With r2SCAN, we obtain for orthorhombic Ta3N5 a temperature coefficient of the band gap at room temperature of -0.10 meV/K, a ΔE_g(ZPR) of -156 meV, a band gap renormalization at room temperature of -168 meV, a ΔE_g (0 K → 300 K) of -12 meV and a mean ε_∞ of 9.40.
With r2SCAN, we obtain for MgZnTe2 [I-42d] a thermal expansion contribution to the band gap temperature coefficient at room temperature of -0.11 meV/K, a ΔE_g from zero-point lattice expansion of -22 meV and an implicit (lattice dilation) shift of E_g at room temperature from its static-lattice value of -39 meV.
Calculations on monoclinic Ga7BN8 [Cm] with r2SCAN yield an explicit (electron-phonon) part of the temperature derivative of the energy gap at room temperature of -0.30 meV/K, an electron-phonon zero-point renormalization of the band gap (fixed lattice) of -223 meV and a constant-volume vibrational band-gap renormalisation at room temperature of -269 meV.
Calculations on orthorhombic rubidium mercury sulfide (Rb2HgS2) [Pbcm] with r2SCAN yield an explicit (electron-phonon) part of the temperature derivative of the energy gap at room temperature of -1.44 meV/K, an electron-phonon zero-point renormalization of the band gap (fixed lattice) of -242 meV and a constant-volume vibrational band-gap renormalisation at room temperature of -580 meV.
With r2SCAN, we obtain for orthorhombic ordered Mg0.75Hg0.25S [Pmn21] an explicit (electron-phonon) part of the temperature derivative of the energy gap at room temperature of -0.73 meV/K, an electron-phonon zero-point renormalization of the band gap (fixed lattice) of -181 meV and a constant-volume vibrational band-gap renormalisation at room temperature of -329 meV.
Calculations on wolframite-type InNbO4 with r2SCAN yield an explicit (electron-phonon) part of the temperature derivative of the energy gap at room temperature of -0.63 meV/K, an electron-phonon zero-point renormalization of the band gap (fixed lattice) of -469 meV and a constant-volume vibrational band-gap renormalisation at room temperature of -566 meV.
Calculations on alpha-quartz SiO2 with r2SCAN yield a temperature coefficient of the band gap at room temperature of -0.78 meV/K, a ΔE_g(ZPR) of -744 meV, a band gap renormalization at room temperature of -870 meV, a ΔE_g (0 K → 300 K) of -126 meV and a mean ε_∞ of 2.40. Experimentally, it has an electronic permittivity of 2.4 (α-quartz).
Calculations on orthorhombic cesium silver selenide (CsAgSe4) [P212121] with r2SCAN yield a thermal expansion contribution to the band gap temperature coefficient at room temperature of 0.04 meV/K, a ΔE_g from zero-point lattice expansion of 2 meV and an implicit (lattice dilation) shift of E_g at room temperature from its static-lattice value of 13 meV.
Calculations on cubic magnesium titanium oxide (Mg6TiO8) [Fm-3m] with r2SCAN yield an explicit (electron-phonon) part of the temperature derivative of the energy gap at room temperature of -0.53 meV/K, an electron-phonon zero-point renormalization of the band gap (fixed lattice) of -840 meV and a constant-volume vibrational band-gap renormalisation at room temperature of -896 meV.
With r2SCAN, we obtain for monoclinic gallium sulfide (Ga2S3) [Cm] a temperature coefficient of the band gap at room temperature of -1.04 meV/K, a ΔE_g(ZPR) of -207 meV, a band gap renormalization at room temperature of -424 meV, a ΔE_g (0 K → 300 K) of -217 meV and a mean ε_∞ of 4.90. As measured, Ga2S3 (γ, F-43m) has an electronic permittivity of 5.8 (298 K, infrared reflectivity).
Calculations on cubic ordered GaSb0.25As0.75 [P-43m] with r2SCAN yield a temperature coefficient of the band gap at room temperature of -0.30 meV/K, a ΔE_g(ZPR) of -46 meV, a band gap renormalization at room temperature of -107 meV, a ΔE_g (0 K → 300 K) of -61 meV and a mean ε_∞ of 13.00.
Calculations on rhombohedral bismuth magnesium indium oxide (BiMg2InO6) [R3] with r2SCAN yield a temperature coefficient of the band gap at room temperature of -0.70 meV/K, a ΔE_g(ZPR) of -404 meV, a band gap renormalization at room temperature of -513 meV, a ΔE_g (0 K → 300 K) of -109 meV and a mean ε_∞ of 4.50.
With r2SCAN, we obtain for tetragonal zirconium titanium oxide (Zr2TiO6) [P42/mnm] an explicit (electron-phonon) part of the temperature derivative of the energy gap at room temperature of -0.22 meV/K, an electron-phonon zero-point renormalization of the band gap (fixed lattice) of -559 meV and a constant-volume vibrational band-gap renormalisation at room temperature of -578 meV.
With r2SCAN, we obtain for orthorhombic barium copper telluride (BaCu2Te2) [Pnma] an explicit (electron-phonon) part of the temperature derivative of the energy gap at room temperature of -0.01 meV/K, an electron-phonon zero-point renormalization of the band gap (fixed lattice) of -24 meV and a constant-volume vibrational band-gap renormalisation at room temperature of -24 meV.
Calculations on Ag2GaAlSe4 [I-4] with r2SCAN yield an explicit (electron-phonon) part of the temperature derivative of the energy gap at room temperature of -0.13 meV/K, an electron-phonon zero-point renormalization of the band gap (fixed lattice) of -52 meV and a constant-volume vibrational band-gap renormalisation at room temperature of -69 meV.
With r2SCAN, we obtain for sulvanite-type Cu3NbTe4 an explicit (electron-phonon) part of the temperature derivative of the energy gap at room temperature of -0.22 meV/K, an electron-phonon zero-point renormalization of the band gap (fixed lattice) of -20 meV and a constant-volume vibrational band-gap renormalisation at room temperature of -73 meV.